| Crystal | Space group | Case | Functional | Remark | Result |
|---|---|---|---|---|---|
| orthorhombic gold gallium telluride AuGaTe2 | Ibam | - | PET-OMAD-S+D3(BJ) (machine-learned potential) | doubtful: it relaxed to a cell whose proportions differ from the given one's by over 8% | lowest optical phonon at the zone centre (negative if imaginary) 31.93 cm⁻¹ |
| InGa2As3 | Pmm2 | Fe substituting for Ga (site 1 of 3), 1 in 8 | DFT-PBEsol | doubtful: the moment doesn't fit the electron count, so bands are partly filled on this k-mesh | net spin moment of the cell 3.766 μB; largest spin moment on one atom 2.887 μB |
| tetragonal Y-Au-Ga compound Y3Au2Ga | P4/mmm | - | DFT-r2SCAN | - | lattice constant a 3.579 Å; lattice constant c 10.77 Å |
| monoclinic zirconium titanium telluride ZrTiTe4 | C2/m | isolated sheet, number of layers: 2 | DFT (LDA) | - | calculated band gap 0.00 eV |
| (010)-oriented orthorhombic Cd3S2Te surface | Imm2 | 6.4 Å thick layer | DFT-HSE06 | - | ionization potential 5.60 eV |
| triclinic MgGeF4 | P1 | isolated sheet, number of layers: 2 | r2SCAN+rVV10 | - | calculated band gap 5.00 eV |
| tetragonal Co-Ni-Zn compound CoNi2Zn | I4/mmm | Ir-on-Co substitution, substitution level 1/8 | DFT-PBEsol | - | density of states within about 0.4 eV of the Fermi level 1.116 states/eV per atom; spin polarisation near the Fermi level -50.56 %; net spin moment of the cell 16.72 μB; largest spin moment on one atom 1.524 μB |
| Mg3Sc3Rh2 | P-62m | neutral Sc vacancy, 24-atom cell | r2SCAN-L | - | density of states within about 0.4 eV of the Fermi level 0.724 states/eV per atom |
| Te2Se | R3m | sheet, 1 layer | HSE06+BSE | - | binding energy of the lowest direct exciton 0.251 eV; energy of the lowest bright exciton 1.310 eV |
| tetragonal La-Ir-Au-Al compound La2IrAu3Al4 | P-4m2 | neutral Al on the Au site (5-fold site), 30 atoms per supercell | DFT-r2SCAN | - | mean outward shift of the defect site's first shell of neighbours 0.027 Å; largest shift of a host atom 0.144 Å |
| Ag2BiSbF8 | I4/mmm | - | rMS-RPBEl | - | volume 15.8 Å³ per atom |
| trigonal titanium vanadium aluminum nitride Ti3VAl2N2 | P3m1 | - | r2SCAN+D3(BJ) | - | volume 12.5 Å³ per atom |